Simulation summary

monoclinic AuCuZn4 in C2/m by r²SCAN → magnitude of the Zn quadrupole coupling constant 12.1 MHz, position of the highest-frequency peak in the zinc NQR spectrum 3.61 MHz
triclinic Cl6Rb3Ti in P-1 by r²SCAN+U+rVV10 → heat of formation -2.14 eV/atom
rhombohedral AlAu4BaIn2 in R-3m by r²SCAN → 5p orbital population per In atom (occupied states) 2.3, normalized first moment of the occupied In 5p projected density of states about EF -3.23 eV, 3p orbital population per Al atom (occupied states) 2.3, normalized first moment of the occupied Al 3p projected density of states about EF -4.56 eV
cubic Ba3BiI3 in Pm-3m by r²SCAN shifted to the HSE06 gap with spin–orbit coupling → α at 589 nm (direct transitions only) 11 per μm, maximum theoretical PV efficiency for a 0.5-micrometer-thick absorber (direct absorption only) 26.8 %
Ba6ZnRu2O12 in C2/m by r²SCAN → 5p orbital population per Ba atom (occupied states) 5.9, VBM-referenced center of mass of the occupied Ba 5p partial DOS -11.05 eV, 3d orbital population per Zn atom (occupied states) 9.9, VBM-referenced center of mass of the occupied Zn 3d partial DOS -4.85 eV, 4d orbital population per Ru atom (occupied states) 5.6, VBM-referenced center of mass of the occupied Ru 4d partial DOS -3.99 eV
Ag5Sb in Amm2 by r²SCAN → DOS(EF) 0.28 per eV per atom
LiBaVCl6 in P312 by r²SCAN+U+rVV10 → calculated Eg 1.43 eV
tetragonal CoGa2Nb in P4/mmm by r²SCAN → heat of formation -0.26 eV/atom
TaWSi in Pnma by r²SCAN → heat of formation -0.39 eV/atom
Tl3BiPa2O9 in P-3m1 by r²SCAN → heat of formation -2.26 eV/atom
RuRh in P-3m1 by r²SCAN → R(450 nm) 74 %, R(550 nm) 72 %, R(633 nm) 71 %, R(650 nm) 70 %
AgCrSnCl6 in P312 by r²SCAN+U+rVV10 → heat of formation -1.09 eV/atom
Au5Si in Cm by r²SCAN → DOS(EF) 0.25 per eV per atom
monoclinic Ag2Pd3Se6 in C2/m by r²SCAN → minimum Pd–Se interatomic distance 2.50 Å, minimum Ag–Se interatomic distance 2.74 Å
hexagonal GaPdSc in P63/mmc by r²SCAN → R(450 nm) 44 %, R(550 nm) 48 %, R(633 nm) 52 %, R(650 nm) 52 %
orthorhombic Cu5MnPd6 in Cmmm by r²SCAN (remark: metallic, and in good metals electrons carry most of the heat) → Pugh's ratio B/G 3.26, longitudinal elastic wave velocity (vl) 4.77 km/s, shear wave velocity 2.22 km/s, average sound speed v_avg 2.50 km/s, Debye temp. 313 K, κL,min 0.91 W/m·K
tetragonal Al2Ir2Li2NbTa in P-4m2 by r²SCAN → heat of formation -0.75 eV/atom
monoclinic Ag5AuSe4 in C2/m by HSE06 → calculated band gap in the presence of spin-orbit coupling 0.00 eV
Ta2Cr2CoNi in Amm2 by r²SCAN → V/N 13.2 Å³/atom
monoclinic BaF7WZn in P21/c by r²SCAN+U shifted to the HSE06 gap → refractive index n (λ → ∞) 1.61, optical dielectric constant 2.61, real refractive index (589 nm) 1.63, long-wavelength birefringence 0.007, optical birefringence at 589 nm 0.007, νd 61
hexagonal AgZnZr in P-6m2 by r²SCAN → minimum Ag–Zn interatomic distance 2.66 Å, smallest zirconium–zirconium separation d_min 2.89 Å
monoclinic Ba2In2Zn in C2/m by r²SCAN → 5p orbital population per Ba atom (occupied states) 6.0, normalized first moment of the occupied Ba 5p projected density of states about EF -14.00 eV, 3d orbital population per Zn atom (occupied states) 10, normalized first moment of the occupied Zn 3d projected density of states about EF -7.14 eV, 5s orbital population per In atom (occupied states) 1.5, normalized first moment of the occupied In 5s projected density of states about EF -5.14 eV
monoclinic AgCaO6Se2 in C2/c by r²SCAN → EFG Vzz (Se) -34.8 ×10²¹ V/m², quadrupole asymmetry parameter for selenium 0.15
monoclinic molybdenum pentafluoride (MoF5) in C2/m by r²SCAN+U+rVV10 → net spin moment 0.00 μB/atom
hexagonal Ge3HfLa in P63/mmc by r²SCAN → unscreened intraband plasma energy 3.21 eV, smallest eigenvalue of the unscreened plasma frequency tensor 3.11 eV, energy of the lowest-lying plasmon 15.45 eV, solar absorptance αs (opaque) 46 %, fraction of daylight transmitted by a 10-nm-thick film 21 %, hyperbolic window width 0.00 eV
rhombohedral Li2PPt in R3m by r²SCAN → absorptive part of the interband relative permittivity at 3 eV 6.8, absorptive part of the interband relative permittivity at 5 eV 6.1
orthorhombic AsAuSe in Pca21 by r²SCAN+rVV10 → V/N 23.3 Å³/atom
hexagonal CuPdTa in P-6m2 by r²SCAN → calculated band gap in the presence of spin-orbit coupling 0.00 eV
Mg4RhAg3 in P4/mmm by r²SCAN → shear modulus of elasticity 40.8 GPa, tensile modulus 105 GPa, Poisson's ratio ν 0.28, mass per unit volume 6.35 g/cm3, hydrostatic bulk modulus 80.7 GPa, AU 1.0
tetragonal FeHfMnTi in P4mm by r²SCAN → density of states at the Fermi energy including spin-orbit interaction 0.94 per eV per atom, atomisation energy per atom including spin-orbit effects 4.73 eV/atom
tetragonal ordered Mg0.5Cd0.5S in I41/amd by r²SCAN → r2SCAN Eg w/o SOC 1.39 eV
monoclinic C9H9N5O3 in Cc by r²SCAN+rVV10 → effective mass of holes in the [10−1] direction 3.5 m₀, m*h (5° off [101]) 21 m₀